Computed values

When substitutional Ga on the Ti site in rutile titania in P42/mnm (charge 0, spin 1/2, about C1 symmetry, nucleus: O with 3 Ti at 1.93 to 2.02 Å, 2.75 Å from the atom with the most spin, mean of 2 alike) is calculated with hybrid DFT (HSE06), the smallest-magnitude principal value of the ¹⁷O hyperfine tensor is -1.16 MHz, the ¹⁷O principal hyperfine coupling constant (middle by magnitude) is -1.43 MHz, the ¹⁷O HFC principal value Aii (greatest in magnitude) is -15.7 MHz and the core contribution to the ¹⁷O Fermi contact term is 3.92 MHz.

We ran DFT (LDA) on wurtzite GaN co-doped with Zn (16.7% of cation sites) and Hf (16.7% of cation sites) ((0001) thin film under -2% biaxial strain, one quasirandom Ga32Zn8Hf8N48 supercell) (remark: not checked against measurements) and found that its squared thickness-mode coupling factor k_t² is 2.8 %.

We ran r2SCAN+rVV10 on EtNH2 adsorbed on bare NiAl(110) (molecular adsorption, coverage 1.08 nm⁻²) and found that its adsorbate charge state from Bader charge analysis (net charge, electron gain negative) is -0.06 e and its work function change upon adsorption is -1.25 eV.

When a hydroxyl's O at interstitial H (charge -1; with two electrons trapped on metals) in amorphous 3:2:1 indium-gallium-zinc oxide is calculated with r2SCAN ΔSCF (remark: a learned potential made the glass; some sites may ionize in a larger cell; some sites include a lasting rearrangement of the glass; most sites are probably less stable than at charge +1), the 1σ spread of the O 1s core-level binding-energy shift over 8 sites is 0.30 eV.